Task: estimate the r2SCAN result for Fe2 Ge1 Rh5 (space group P4/mmm).
Answer: incompressibility 227 GPa

Q: What does r2SCAN give for Ca1 Mg3 O4 (space group Pm-3m)?
A: The incompressibility is 148 GPa.

Q: What does r2SCAN+U give for Cu2 Li3 O16 W4 (space group P1)?
A: The incompressibility is 86 GPa.

Task: estimate the PBEsol result for Ca2Rh3Au (space group R-3m).
Answer: incompressibility 133 GPa